Relaxed structures from a DFT study of these cases:
- an O vacancy with added NH near the interface of Al2O3 on As-terminated In0.5Ga0.5As(001)
- an O vacancy near the interface of Al2O3 on As-terminated In0.5Ga0.5As(001)

They can include metastable forms and reference structures, such as a clean host or a free molecule. Learned potentials proposed many of the starting structures, and made any amorphous part.

A periodic cell (Al58As56Ga24H5In24NO80, charge -1, net moment 1 μB), relaxed in r2SCAN:
248
Lattice="11.849 0 0 0 11.7451 0 -0.5169 -0.4714 31.2563" pbc="T T T"
As 4.063 4.776 0.179
As 0.955 0.681 0.275
As 8.168 7.686 0.292
As 8.409 1.862 0.375
As 10.667 4.789 0.434
H 5.265 5.681 0.389
As 0.668 6.478 0.517
As 3.54 9.364 0.646
As 9.697 9.611 0.651
In 5.935 2.77 1.325
In 11.818 2.707 1.592
In 5.87 8.713 1.551
Ga 2.745 11.486 1.628
Ga 8.742 11.654 1.8
Ga 2.653 5.757 1.898
Ga 9.038 5.872 1.903
In 11.77 8.582 1.909
As 4.258 1.342 2.927
As 7.406 4.293 3.018
As 10.222 1.323 3.235
As 4.259 7.191 3.182
As 7.353 10.146 3.219
As 1.486 4.105 3.275
As 1.486 10.113 3.312
As 10.196 7.251 3.522
Ga 2.97 2.725 4.604
Ga 8.756 2.807 4.558
In 5.81 5.661 4.613
In 5.737 11.673 4.587
Ga 2.901 8.635 4.678
In 11.735 11.585 4.748
In -0.052 5.619 4.768
Ga 8.723 8.724 4.769
As 1.567 1.308 6.125
As 7.392 1.346 6.072
As 4.252 4.204 6.133
As 10.085 4.218 6.147
As 7.351 7.187 6.131
As 4.223 10.165 6.125
As 1.531 7.175 6.155
As 10.115 10.152 6.212
Ga 8.748 -0.095 7.582
In -0.087 2.768 7.553
In 5.839 2.774 7.614
Ga 2.878 5.695 7.571
Ga 8.752 5.752 7.577
In -0.101 8.64 7.608
In 5.802 8.689 7.602
Ga 2.873 11.594 7.616
As 10.14 1.336 9.041
As 1.486 4.264 9.039
As 4.207 7.181 9.041
As 4.232 1.319 9.096
As 7.398 4.301 9.068
As 10.115 7.2 9.076
As 1.493 10.131 9.073
As 7.409 10.173 9.063
In -0.117 -0.132 10.512
Ga 2.85 2.812 10.504
Ga 8.796 2.837 10.471
In -0.141 5.7 10.51
In 5.784 5.753 10.546
Ga 2.844 8.623 10.506
Ga 8.77 8.715 10.531
In 5.846 -0.12 10.571
As 4.252 10.072 11.941
As 1.445 1.399 11.962
As 7.444 1.437 11.983
As 10.134 4.225 12.01
As 4.195 4.263 12.023
As 1.44 7.171 11.971
As 7.38 7.241 11.991
As 10.148 10.181 12.015
Ga 2.854 -0.151 13.247
Ga 8.837 0.021 13.433
Ga 2.755 5.689 13.449
Ga 8.741 5.732 13.382
In 5.865 2.876 13.512
In -0.126 8.649 13.46
In 5.823 8.688 13.545
In -0.136 2.797 13.556
As 4.21 1.263 14.726
As 1.494 10.248 14.748
As 7.494 10.323 14.833
As 4.095 7.149 14.879
As 10.039 7.16 14.86
As 7.434 4.396 15.037
As 10.173 1.365 15.131
As 1.407 4.277 15.077
Ga 2.934 8.889 16.21
In 5.71 -0.157 16.314
Ga 2.723 2.465 16.257
Ga 8.871 8.848 16.269
In -0.038 -0.242 16.525
Ga 8.815 2.963 16.534
In 11.572 5.793 16.494
In 5.816 5.939 16.459
As 4.269 3.945 17.482
As 0.842 7.995 17.456
As 6.708 8.143 17.498
As 2.153 0.568 17.71
H 8.407 0.355 17.812
As 7.34 1.426 17.787
As 4.726 9.673 17.797
As 10.731 9.491 17.889
H 5.257 2.948 18.045
As 10.041 4.525 18.249
H 1.173 7.729 18.912
Al 2.995 3.949 19.495
O 9.588 -0.275 19.747
N 6.833 5.893 19.717
O 1.389 4.643 19.784
O -0.027 1.927 19.927
Al -0.176 3.715 19.873
Al 6.9 7.771 19.903
Al 1.55 1.02 20
Al 8.582 5.717 19.976
O 6.921 9.562 20.234
Al 7.407 1.739 20.254
O 4.483 0.265 20.369
O 2.781 2.415 20.44
O 8.864 7.499 20.363
Al 10.372 1.035 20.498
O 9.096 2.319 20.528
Al 8.315 10.629 20.524
O 3.782 5.137 20.6
O 5.964 2.714 20.737
Al 5.621 10.761 20.682
Al 5.469 5.764 20.844
Al 4.407 1.841 20.914
O 7.108 0.133 20.957
Al 2.1 5.839 21.064
O 5.372 7.531 21.116
O 1.136 -0.13 21.241
O 2.584 7.517 21.423
O 11.147 3.805 21.613
O 8.758 4.961 21.635
O 0.337 6.391 21.596
Al 9.838 8.235 21.66
O -0.321 8.907 21.83
O 9.116 9.868 21.9
Al 9.29 3.315 22.024
Al 4.094 8.306 22.049
O 4.704 10.018 22.073
O 10.494 0.756 22.279
O 6.182 5.121 22.433
Al 1.042 7.863 22.388
Al 0.625 10.416 22.358
O 4.289 2.666 22.55
Al 6.103 3.34 22.466
O 7.726 2.545 22.624
O 1.935 4.801 22.552
Al 0.117 5.003 22.632
Al 7.867 5.902 22.907
Al 2.687 3.313 22.983
O 9.245 7.176 22.997
O 1.905 9.411 23.039
Al 9.689 10.845 23.246
Al 11.378 1.878 23.34
O 1.221 2.45 23.379
Al 4.749 10.975 23.616
O 5.837 0.759 23.739
O 10.036 3.001 23.691
O 4.041 7.705 23.755
O 11.375 10.723 23.816
O 8.438 0.057 24.032
Al 7.411 1.506 24.041
O 1.173 7.318 24.089
O 3.498 0.522 24.168
O 7.041 7.091 24.207
O 6.067 3.136 24.316
O 11.384 5.177 24.32
O 8.248 4.862 24.4
O 6.103 10.044 24.41
Al 4.608 1.932 24.509
O 9.011 9.465 24.545
Al 8.749 7.736 24.618
Al 2.533 8.574 24.58
O 3.209 3.328 24.723
Al 5.36 7.181 24.794
Al 9.894 4.306 24.91
O 3.725 9.966 24.876
O -0.098 1.386 25.018
Al 7.683 10.483 25.004
Al 6.637 4.591 25.143
Al 1.433 2.366 25.285
O 5.093 5.48 25.318
Al 0.755 6.106 25.315
Al -0.189 -0.305 25.404
Al 2.976 -0.305 25.708
O 7.808 1.639 25.867
Al 3.573 4.655 25.893
O 2.408 5.903 25.938
O 1.306 10.743 25.95
O 9.498 6.987 25.966
Al 5.288 9.851 26.023
O 2.409 1.298 26.319
O 4.907 1.986 26.325
O 0.892 3.675 26.273
O 5.303 8.092 26.319
O 2.18 8.441 26.336
O 9.797 3.451 26.448
O 10.258 0.026 26.483
Al 9.467 1.656 26.608
O 7.072 10.262 26.633
O 6.789 4.058 26.792
Al 6.512 2.299 26.907
O 0.231 6.73 26.882
O 4.383 11.123 26.893
Al 10.526 7.553 27.248
O 11.096 9.251 27.27
Al 1.088 9.559 27.364
O 3.409 3.869 27.504
Al 2.071 6.981 27.49
Al 3.426 2.05 27.581
Al 1.055 3.678 28.007
Al 5.168 7.618 28.049
Al 10.572 10.819 28.001
O 3.781 6.541 28.214
Al 9.642 3.703 28.311
Al 7.641 10.024 28.302
O 9.318 1.931 28.365
Al 6.712 4.851 28.372
O 6.551 6.587 28.436
O 8.357 8.467 28.402
O 0.41 11.134 28.386
O 1.781 2.134 28.644
O 6.834 2.06 28.607
O 11.297 4.107 28.701
O 1.602 5.346 28.689
O 1.721 8.448 28.68
O 9.006 11.109 28.73
Al 4.705 11.233 28.664
O 8.423 4.911 28.78
O 10.298 6.76 28.842
O 4.666 9.16 28.77
O 4.387 1.342 28.911
Al 3.557 4.945 29.021
O 6.494 11.185 29.047
Al 8.401 6.859 29.121
O 5.338 4.149 29.195
O 2.923 11.029 29.173
Al 7.984 0.802 29.293
Al 1.501 0.451 29.375
Al -0.15 5.732 29.389
Al 3.027 9.269 29.589
Al 5.498 2.428 29.798
H 9.577 9.381 30.476

A periodic cell (Al58As56Ga24H5In24NO80), relaxed in r2SCAN:
248
Lattice="11.849 0 0 0 11.7451 0 -0.5169 -0.4714 31.2563" pbc="T T T"
As 7.965 2.075 0.239
As 4.161 4.725 0.235
As 0.926 0.73 0.25
As 8.134 7.748 0.276
As 10.688 4.881 0.427
H 5.271 5.752 0.398
As 0.713 6.543 0.517
As 9.625 9.709 0.641
As 3.488 9.368 0.663
In -0.015 2.782 1.562
In 5.822 8.74 1.56
Ga 2.675 11.49 1.615
Ga 8.554 0.024 1.743
In 5.758 2.96 1.692
Ga 2.657 5.747 1.923
Ga 9.035 5.967 1.881
In 11.721 8.646 1.898
As 4.139 1.328 3.011
As 10.115 1.412 3.104
As 7.424 4.439 3.116
As 4.225 7.218 3.192
As 7.286 10.199 3.207
As 1.451 4.136 3.298
As 1.43 10.16 3.317
As 10.172 7.317 3.526
In 5.696 -0.049 4.635
Ga 8.73 2.857 4.574
Ga 2.888 2.752 4.671
In 5.761 5.749 4.694
Ga 2.85 8.669 4.678
In 11.625 11.659 4.665
In 11.762 5.672 4.774
Ga 8.69 8.79 4.765
As 1.465 1.326 6.121
As 7.362 1.394 6.072
As 4.171 10.185 6.137
As 4.208 4.235 6.151
As 10.064 4.259 6.151
As 1.499 7.213 6.16
As 7.33 7.266 6.157
As 10.08 10.218 6.195
Ga 8.715 -0.049 7.588
In 5.805 2.81 7.629
In 11.722 2.813 7.586
Ga 2.845 5.735 7.589
Ga 8.723 5.793 7.584
In 5.766 8.743 7.639
In 11.713 8.694 7.597
Ga 2.807 11.62 7.611
As 1.462 4.301 9.048
As 4.189 1.341 9.078
As 10.105 1.369 9.05
As 7.366 4.34 9.064
As 4.179 7.215 9.053
As 10.095 7.241 9.065
As 1.455 10.159 9.078
As 7.387 10.222 9.072
In -0.148 -0.102 10.52
Ga 2.827 2.838 10.507
Ga 8.758 2.873 10.471
In -0.16 5.747 10.515
Ga 2.818 8.66 10.518
Ga 8.75 8.749 10.534
In 5.813 -0.077 10.575
In 5.761 5.789 10.558
As 4.231 10.11 11.944
As 1.424 1.42 11.958
As 7.421 1.468 11.985
As 4.18 4.283 12.019
As 10.108 4.26 11.985
As 1.426 7.206 11.978
As 7.365 7.277 11.988
As 10.13 10.204 12.022
Ga 2.838 -0.114 13.26
Ga 8.814 0.042 13.439
Ga 2.743 5.71 13.448
Ga 8.738 5.769 13.372
In -0.183 2.811 13.527
In 5.848 2.902 13.521
In -0.136 8.682 13.476
In 5.812 8.727 13.545
As 4.191 1.302 14.74
As 1.508 10.259 14.76
As 7.475 10.355 14.848
As 4.12 7.152 14.871
As 10.031 7.185 14.865
As 1.361 4.285 15.021
As 7.467 4.399 15.015
As 10.17 1.366 15.132
Ga 2.951 8.879 16.214
In 5.678 -0.127 16.33
Ga 2.7 2.531 16.253
Ga 8.878 8.884 16.273
In 5.903 5.968 16.427
In -0.016 -0.226 16.535
Ga 8.828 2.967 16.54
In 11.571 5.801 16.483
H 3.12 5.209 17.364
As 0.856 7.992 17.449
As 4.172 4.106 17.476
As 6.733 8.162 17.511
As 2.171 0.618 17.707
H 8.312 0.404 17.808
As 7.274 1.504 17.79
As 4.74 9.674 17.809
As 10.752 9.502 17.891
As 10.076 4.505 18.247
H 1.184 7.72 18.904
Al 3.035 3.889 19.543
O 9.588 -0.294 19.725
N 6.859 5.868 19.722
O 1.423 4.593 19.816
O -0.007 1.89 19.938
Al -0.145 3.679 19.879
Al 6.923 7.741 19.912
Al 1.572 0.989 20.016
Al 8.61 5.69 19.966
O 6.939 9.528 20.248
Al 7.418 1.728 20.254
O 4.484 0.223 20.378
O 8.895 7.469 20.356
Al 10.384 1.002 20.488
O 9.117 2.292 20.518
O 2.798 2.375 20.511
Al 8.328 10.604 20.517
O 3.812 5.09 20.643
O 5.966 2.691 20.748
Al 5.632 10.723 20.674
O 7.117 0.11 20.935
Al 4.431 1.788 20.946
Al 5.496 5.728 20.851
Al 2.126 5.793 21.087
O 5.395 7.494 21.127
O 1.167 -0.176 21.242
O 2.606 7.474 21.442
O 11.171 3.768 21.619
O 8.79 4.927 21.621
O 0.361 6.35 21.619
Al 9.866 8.202 21.654
O -0.292 8.867 21.845
O 9.148 9.836 21.883
Al 9.323 3.284 22.014
Al 4.116 8.267 22.056
O 4.726 9.978 22.075
O 10.511 0.713 22.272
O 6.22 5.088 22.446
Al 1.065 7.818 22.411
Al 0.665 10.372 22.36
Al 6.129 3.309 22.474
O 7.75 2.509 22.603
O 4.322 2.613 22.584
O 1.953 4.75 22.574
Al 0.141 4.959 22.645
Al 7.907 5.866 22.891
Al 2.699 3.25 22.973
O 9.265 7.142 22.991
O 1.935 9.367 23.055
Al 9.733 10.809 23.223
Al 11.395 1.826 23.347
O 1.242 2.379 23.391
Al 4.779 10.929 23.617
O 5.873 0.716 23.734
O 10.059 2.957 23.688
O 4.067 7.673 23.766
O 11.414 10.701 23.814
O 8.465 -0.009 24.004
Al 7.462 1.448 24.001
O 1.2 7.278 24.118
O 3.528 0.473 24.17
O 7.072 7.027 24.245
O 6.102 3.109 24.326
O 11.422 5.128 24.339
O 8.293 4.825 24.379
O 6.132 9.989 24.409
Al 4.632 1.892 24.483
O 9.054 9.408 24.544
Al 8.79 7.681 24.626
Al 2.564 8.535 24.592
O 3.217 3.279 24.725
Al 5.383 7.155 24.807
Al 9.923 4.266 24.905
O 3.759 9.925 24.891
O -0.097 1.36 25.048
Al 7.721 10.424 24.985
Al 6.663 4.607 25.099
Al 1.465 2.322 25.298
O 5.098 5.452 25.303
Al 0.785 6.061 25.342
Al -0.158 -0.345 25.407
Al 3.01 -0.347 25.714
O 7.895 1.629 25.798
Al 3.602 4.605 25.884
O 2.439 5.854 25.973
O 9.556 6.932 25.966
Al 5.323 9.815 26.026
O 1.335 10.697 25.955
O 2.441 1.249 26.335
O 4.938 1.927 26.296
O 0.938 3.625 26.304
O 5.331 8.057 26.344
O 2.219 8.394 26.352
O 10.288 -0.033 26.491
O 9.843 3.423 26.452
Al 9.535 1.622 26.585
O 7.116 10.232 26.624
Al 6.562 2.297 26.764
O 6.814 4.062 26.752
O 0.273 6.67 26.932
O 4.414 11.075 26.911
Al 10.561 7.508 27.263
O 11.134 9.203 27.289
Al 1.123 9.51 27.369
O 3.503 3.816 27.502
Al 2.12 6.936 27.508
Al 3.494 1.996 27.577
Al 1.087 3.618 28.035
Al 10.613 10.776 28.009
Al 5.199 7.577 28.072
Al 9.682 3.664 28.295
O 3.826 6.482 28.262
Al 7.687 9.978 28.287
O 9.384 1.883 28.362
O 6.903 1.978 28.428
Al 6.753 4.806 28.353
O 8.403 8.421 28.381
O 0.451 11.089 28.397
O 6.583 6.541 28.454
O 1.849 2.095 28.662
O 11.331 4.061 28.722
O 1.666 5.257 28.738
O 1.76 8.403 28.693
Al 4.748 11.18 28.677
O 8.458 4.864 28.776
O 4.695 9.116 28.807
O 9.046 11.071 28.752
O 4.455 1.298 28.937
O 10.323 6.717 28.859
Al 3.613 4.857 29.016
O 6.542 11.13 29.044
Al 8.431 6.82 29.118
Al 8.008 0.772 29.213
O 5.43 4.055 29.232
O 2.963 11.001 29.195
Al 1.54 0.418 29.371
Al -0.115 5.691 29.39
Al 3.05 9.24 29.604
Al 5.685 2.317 29.71
H 9.544 9.416 30.469

A periodic cell (Al58As56Ga24H5In24NO80), relaxed in r2SCAN:
248
Lattice="11.849 0 0 0 11.7451 0 -0.5169 -0.4714 31.2563" pbc="T T T"
As 0.931 0.739 0.238
As 4.142 4.713 0.226
As 7.95 2.069 0.258
As 8.121 7.742 0.274
As 10.661 4.849 0.423
H 5.252 5.736 0.412
As 0.685 6.514 0.519
As 3.472 9.359 0.657
As 9.606 9.703 0.655
In 11.811 2.764 1.577
In 5.798 8.726 1.573
Ga 2.654 11.477 1.619
In 5.728 2.947 1.702
Ga 8.53 0.01 1.762
Ga 2.633 5.722 1.925
Ga 9.012 5.949 1.878
In 11.698 8.622 1.905
As 4.111 1.313 3.026
As 10.091 1.396 3.122
As 7.395 4.426 3.125
As 4.193 7.2 3.199
As 7.258 10.183 3.223
As 1.424 4.122 3.313
As 1.402 10.145 3.321
As 10.142 7.296 3.531
Ga 8.698 2.843 4.588
In 5.663 -0.068 4.654
Ga 2.857 2.734 4.69
In 5.724 5.729 4.706
Ga 2.816 8.652 4.69
In 11.595 11.635 4.683
In 11.728 5.655 4.791
Ga 8.658 8.766 4.781
As 1.429 1.308 6.139
As 7.329 1.378 6.089
As 4.175 4.217 6.175
As 10.028 4.242 6.17
As 1.462 7.199 6.178
As 7.29 7.244 6.173
As 4.133 10.166 6.155
As 10.044 10.197 6.214
Ga 8.675 -0.069 7.611
In 11.682 2.791 7.608
Ga 2.802 5.716 7.61
Ga 8.677 5.769 7.607
In 11.673 8.674 7.624
Ga 2.766 11.602 7.633
In 5.773 2.789 7.657
In 5.724 8.719 7.658
As 4.146 1.323 9.103
As 10.065 1.349 9.076
As 1.413 4.286 9.073
As 7.333 4.313 9.103
As 4.135 7.193 9.076
As 10.042 7.223 9.086
As 1.41 10.146 9.105
As 7.337 10.204 9.093
Ga 2.781 2.822 10.532
Ga 8.727 2.841 10.52
In 11.621 5.721 10.54
Ga 2.768 8.637 10.541
In 5.756 -0.108 10.606
In 11.656 -0.117 10.557
In 5.707 5.757 10.584
Ga 8.696 8.73 10.558
As 1.384 1.406 11.991
As 7.371 1.43 12.016
As 10.076 4.228 12.047
As 1.352 7.192 11.993
As 7.311 7.25 12.01
As 4.173 10.079 11.982
As 10.076 10.182 12.048
As 4.126 4.258 12.056
Ga 2.789 -0.132 13.302
Ga 8.664 5.733 13.403
Ga 8.763 0.009 13.479
Ga 2.657 5.689 13.457
In -0.192 8.671 13.513
In -0.169 2.812 13.603
In 5.799 2.859 13.555
In 5.759 8.688 13.577
As 4.138 1.269 14.785
As 1.414 10.283 14.812
As 3.965 7.19 14.872
As 9.973 7.152 14.882
As 7.416 10.306 14.887
As 7.324 4.442 15.05
As 10.121 1.368 15.148
As 1.393 4.274 15.128
Ga 8.779 8.803 16.305
Ga 2.838 8.908 16.275
In 5.626 -0.172 16.37
Ga 2.79 2.556 16.404
Ga 8.704 2.956 16.483
In 5.46 5.779 16.452
In 11.544 5.802 16.49
In -0.094 -0.205 16.619
As 0.757 8 17.504
As 6.57 8.001 17.479
H 8.42 0.35 17.743
As 4.562 3.588 17.72
As 2.125 0.608 17.776
As 7.314 1.391 17.776
As 10.637 9.483 17.923
As 4.67 9.627 17.859
As 10.038 4.504 18.252
H 6.608 5.472 18.792
H 1.085 7.715 18.957
Al 3.031 3.944 19.455
N 6.874 5.776 19.722
O 9.607 -0.246 19.753
O 1.425 4.652 19.774
Al -0.141 3.732 19.876
Al 6.928 7.808 19.882
O 0.006 1.945 19.978
Al 8.694 5.682 20.003
Al 1.586 1.046 20.084
Al 7.463 1.734 20.209
O 6.95 9.588 20.183
O 4.512 0.32 20.349
O 8.777 7.461 20.44
Al 10.405 1.046 20.509
O 9.134 2.331 20.536
Al 8.339 10.648 20.518
O 2.768 2.479 20.635
O 3.822 5.138 20.606
Al 5.635 10.794 20.63
O 6.08 2.753 20.745
Al 4.491 1.92 20.831
Al 5.477 5.719 20.912
O 7.131 0.146 20.95
Al 2.14 5.827 21.065
O 5.492 7.489 21.124
O 1.159 -0.129 21.289
O 2.653 7.505 21.429
O 11.165 3.847 21.606
O 0.394 6.386 21.612
O 8.783 4.961 21.651
Al 9.854 8.237 21.687
O -0.294 8.888 21.858
O 9.137 9.865 21.893
Al 9.35 3.313 22.038
Al 4.171 8.293 22.032
O 4.756 10.011 22.034
O 10.508 0.737 22.291
O 6.266 5.121 22.441
Al 1.095 7.848 22.403
Al 0.668 10.397 22.382
O 4.406 2.649 22.54
Al 6.19 3.319 22.484
O 1.984 4.761 22.535
Al 0.182 4.989 22.645
O 7.807 2.545 22.664
Al 2.72 3.212 22.807
Al 7.949 5.895 22.956
O 9.31 7.161 23.024
O 1.945 9.391 23.052
Al 9.748 10.853 23.225
O 1.256 2.402 23.337
Al 11.424 1.835 23.356
Al 4.809 10.961 23.593
O 10.115 2.992 23.696
O 4.117 7.701 23.74
O 5.902 0.737 23.754
O 11.423 10.727 23.829
O 8.485 0.018 24.026
Al 7.483 1.472 24.033
O 3.548 0.499 24.136
O 1.245 7.289 24.104
O 6.127 3.136 24.334
O -0.398 5.164 24.336
O 7.109 7.057 24.254
O 8.325 4.844 24.416
O 6.152 10.001 24.39
Al 4.647 1.925 24.456
Al 2.595 8.555 24.578
O 9.076 9.436 24.551
O 3.231 3.29 24.651
Al 8.826 7.715 24.654
Al 5.412 7.173 24.806
Al 9.97 4.283 24.925
O 3.783 9.952 24.866
O -0.033 1.385 25.04
Al 7.733 10.442 24.981
Al 6.691 4.612 25.129
Al 1.526 2.37 25.243
O 5.13 5.468 25.29
Al 0.829 6.073 25.336
Al -0.126 -0.307 25.416
Al 3.032 -0.316 25.689
O 7.909 1.648 25.827
Al 3.618 4.606 25.836
O 1.365 10.722 25.949
O 2.487 5.884 25.958
O 9.582 6.952 25.985
Al 5.336 9.836 26.009
O 2.468 1.282 26.304
O 4.951 1.951 26.281
O 0.982 3.668 26.264
O 5.345 8.078 26.337
O 2.252 8.42 26.339
O 10.323 0.012 26.5
O 9.871 3.438 26.47
Al 9.541 1.646 26.618
O 7.125 10.245 26.616
Al 6.567 2.309 26.786
O 6.828 4.073 26.776
O 0.312 6.691 26.921
O 4.428 11.094 26.897
Al 10.603 7.528 27.266
O 11.16 9.228 27.284
Al 1.152 9.536 27.359
O 3.525 3.838 27.473
Al 2.157 6.963 27.495
Al 3.51 2.018 27.558
Al 1.111 3.641 28.002
Al 10.636 10.8 28.011
Al 5.22 7.601 28.069
Al 9.703 3.687 28.322
O 3.848 6.507 28.264
Al 7.703 9.999 28.281
O 9.392 1.91 28.39
O 6.911 2 28.449
Al 6.768 4.827 28.371
O 6.602 6.563 28.446
O 8.419 8.445 28.388
O 0.477 11.11 28.39
O 1.864 2.115 28.636
O 11.362 4.084 28.71
O 1.693 5.275 28.722
O 1.784 8.425 28.679
O 9.061 11.095 28.744
Al 4.762 11.198 28.665
O 8.476 4.892 28.782
O 4.713 9.139 28.803
O 4.465 1.319 28.921
O 10.355 6.738 28.858
Al 3.628 4.874 28.998
O 6.557 11.151 29.035
Al 8.453 6.841 29.116
Al 8.013 0.787 29.229
O 5.435 4.078 29.239
O 2.983 11.021 29.197
Al 1.561 0.442 29.365
Al -0.077 5.711 29.38
Al 3.067 9.259 29.603
Al 5.681 2.335 29.722
H 9.521 9.428 30.484

A periodic cell (Al58As56Ga24H5In24NO80), relaxed in HSE06:
248
Lattice="11.849 0 0 0 11.7451 0 -0.5169 -0.4714 31.2563" pbc="T T T"
As 0.926 0.733 0.224
As 7.953 2.073 0.242
As 4.156 4.716 0.207
As 8.119 7.745 0.271
As 10.661 4.839 0.399
H 5.258 5.746 0.397
As 0.67 6.503 0.497
As 3.46 9.34 0.644
As 9.598 9.693 0.648
In 11.812 2.759 1.558
In 5.792 8.728 1.553
Ga 2.656 11.474 1.598
Ga 8.526 0.006 1.747
In 5.721 2.942 1.68
Ga 2.63 5.723 1.896
Ga 9.009 5.937 1.858
In 11.695 8.614 1.879
As 4.114 1.309 3.009
As 10.093 1.392 3.101
As 7.387 4.415 3.103
As 4.194 7.198 3.174
As 7.25 10.18 3.203
As 1.417 4.124 3.289
As 1.395 10.138 3.294
As 10.145 7.289 3.507
Ga 8.696 2.836 4.571
In 5.66 11.672 4.638
Ga 2.85 2.731 4.669
In 5.721 5.724 4.681
Ga 2.811 8.647 4.668
In 11.593 11.626 4.659
In 11.725 5.651 4.771
Ga 8.655 8.759 4.759
As 1.419 1.303 6.118
As 7.322 1.373 6.073
As 4.131 10.162 6.136
As 4.176 4.215 6.153
As 10.03 4.239 6.151
As 1.453 7.195 6.16
As 7.283 7.237 6.151
As 10.045 10.192 6.192
Ga 8.672 -0.075 7.593
In 5.768 2.787 7.636
In 11.678 2.787 7.59
Ga 2.798 5.713 7.593
Ga 8.675 5.765 7.59
In 5.72 8.713 7.636
In 11.669 8.671 7.605
Ga 2.762 11.599 7.616
As 4.146 1.322 9.085
As 10.066 1.344 9.06
As 1.405 4.282 9.057
As 7.325 4.309 9.086
As 4.135 7.191 9.059
As 10.043 7.221 9.069
As 1.401 10.142 9.089
As 7.33 10.197 9.075
In 11.652 -0.12 10.543
Ga 2.778 2.822 10.518
Ga 8.722 2.837 10.506
In 11.619 5.72 10.524
Ga 2.764 8.636 10.527
Ga 8.693 8.726 10.544
In 5.754 -0.111 10.585
In 5.704 5.754 10.567
As 1.376 1.404 11.978
As 7.362 1.424 12.002
As 10.077 4.227 12.031
As 4.129 4.258 12.044
As 1.346 7.189 11.981
As 7.302 7.247 11.996
As 4.176 10.079 11.967
As 10.077 10.18 12.036
Ga 2.79 -0.131 13.287
Ga 2.656 5.688 13.448
Ga 8.658 5.728 13.389
Ga 8.759 0.005 13.468
In 5.795 2.855 13.542
In -0.194 8.669 13.501
In -0.172 2.813 13.588
In 5.756 8.687 13.562
As 4.136 1.272 14.779
As 1.411 10.282 14.797
As 3.967 7.195 14.864
As 9.971 7.151 14.867
As 7.402 10.303 14.877
As 7.314 4.438 15.038
As 10.121 1.37 15.134
As 1.382 4.275 15.118
Ga 8.773 8.802 16.288
Ga 2.833 8.912 16.268
In 5.622 -0.167 16.359
Ga 2.784 2.562 16.396
In 5.454 5.778 16.439
Ga 8.704 2.961 16.476
In 11.536 5.806 16.476
In -0.091 -0.199 16.594
As 0.736 8.012 17.476
As 6.556 8.002 17.466
H 8.424 0.349 17.726
As 4.568 3.583 17.712
As 2.129 0.599 17.761
As 7.316 1.387 17.763
As 4.677 9.629 17.842
As 10.633 9.497 17.89
As 10.042 4.504 18.242
H 6.604 5.487 18.787
H 1.062 7.726 18.927
Al 3.033 3.939 19.453
O 9.597 -0.239 19.745
N 6.873 5.787 19.716
O 1.429 4.646 19.771
Al -0.138 3.727 19.872
Al 6.921 7.811 19.872
O 0.003 1.941 19.969
Al 8.692 5.688 19.996
Al 1.58 1.035 20.073
Al 7.465 1.728 20.199
O 6.948 9.589 20.176
O 4.511 0.314 20.341
O 8.777 7.465 20.429
Al 10.401 1.046 20.505
O 9.132 2.332 20.528
Al 8.334 10.651 20.508
O 2.771 2.472 20.633
O 3.824 5.137 20.6
Al 5.633 10.792 20.624
O 6.081 2.746 20.736
Al 4.494 1.914 20.821
O 7.125 0.143 20.938
Al 5.477 5.721 20.906
Al 2.143 5.82 21.063
O 5.486 7.489 21.118
O 1.139 -0.141 21.273
O 2.652 7.501 21.422
O 11.168 3.843 21.599
O 8.785 4.96 21.64
O 0.403 6.374 21.608
Al 9.839 8.241 21.682
O -0.305 8.873 21.854
O 9.137 9.872 21.88
Al 9.35 3.311 22.027
Al 4.166 8.294 22.025
O 4.752 10.011 22.027
O 10.506 0.739 22.283
O 6.268 5.114 22.429
Al 1.092 7.841 22.393
Al 0.65 10.388 22.367
O 4.411 2.642 22.529
Al 6.191 3.313 22.473
O 1.991 4.754 22.527
Al 0.193 4.977 22.64
O 7.808 2.542 22.656
Al 2.725 3.203 22.786
Al 7.947 5.884 22.947
O 9.282 7.166 23.012
O 1.931 9.387 23.036
Al 9.737 10.85 23.222
Al 11.429 1.837 23.336
O 1.258 2.406 23.319
Al 4.803 10.961 23.587
O 10.119 2.991 23.682
O 4.112 7.706 23.731
O 5.901 0.736 23.753
O 11.411 10.723 23.819
O 8.476 0.017 24.022
Al 7.479 1.476 24.027
O 3.551 0.497 24.128
O 1.244 7.286 24.092
O 6.13 3.136 24.324
O -0.395 5.161 24.329
O 7.096 7.03 24.262
Al 4.647 1.924 24.448
O 8.33 4.84 24.405
O 6.137 9.998 24.383
O 9.051 9.434 24.53
O 3.231 3.285 24.634
Al 8.808 7.714 24.644
Al 2.585 8.557 24.563
Al 5.396 7.167 24.8
Al 9.973 4.274 24.91
O 3.772 9.953 24.856
O -0.018 1.382 25.011
Al 7.716 10.444 24.967
Al 6.685 4.625 25.107
Al 1.534 2.367 25.222
O 5.112 5.462 25.272
Al 0.825 6.082 25.328
Al -0.123 -0.301 25.401
Al 3.031 -0.315 25.678
O 7.905 1.653 25.818
Al 3.602 4.6 25.823
O 1.362 10.725 25.939
O 2.478 5.885 25.95
O 9.581 6.976 25.973
Al 5.326 9.831 26
O 0.994 3.661 26.249
O 2.471 1.282 26.289
O 4.948 1.96 26.269
O 5.333 8.075 26.327
O 2.234 8.421 26.318
O 10.335 0.033 26.492
O 9.871 3.436 26.457
Al 9.531 1.653 26.614
O 7.116 10.237 26.602
Al 6.562 2.327 26.764
O 6.823 4.089 26.755
O 0.307 6.695 26.915
O 4.423 11.093 26.883
Al 10.599 7.538 27.256
O 11.155 9.237 27.275
Al 1.146 9.539 27.344
Al 3.507 2.019 27.543
O 3.517 3.839 27.461
Al 2.155 6.97 27.479
Al 1.118 3.641 27.984
Al 10.639 10.811 27.996
Al 5.213 7.602 28.061
Al 9.7 3.694 28.312
O 3.841 6.511 28.255
Al 7.7 10.005 28.264
O 9.385 1.92 28.381
O 6.908 2.009 28.426
Al 6.765 4.834 28.353
O 6.596 6.567 28.439
O 8.409 8.452 28.389
O 0.479 11.109 28.38
O 1.865 2.113 28.621
Al 4.762 11.204 28.647
O 11.363 4.086 28.683
O 1.691 5.272 28.71
O 1.791 8.434 28.658
O 9.058 11.103 28.717
O 8.471 4.899 28.763
O 10.349 6.741 28.84
O 4.714 9.142 28.791
O 4.465 1.322 28.903
Al 3.622 4.876 28.98
O 6.556 11.158 29.015
Al 8.447 6.848 29.106
Al 8.004 0.792 29.208
O 5.434 4.081 29.219
O 2.991 11.026 29.192
Al 1.564 0.443 29.353
Al -0.08 5.713 29.35
Al 3.07 9.264 29.589
Al 5.681 2.34 29.697
H 9.492 9.433 30.475
